DFT results

Ba2GeO4 (Ama2)
functional: r2SCAN+D3(BJ)-ATM
remark: doubtful
hole effective mass mh* harmonically averaged over directions: 1.933 m0

Cd1 Cs1 Cu1 Te2 (Cmme, orthorhombic)
functional: DFT-LDA
hole effective mass mh* harmonically averaged over directions: 0.738 m0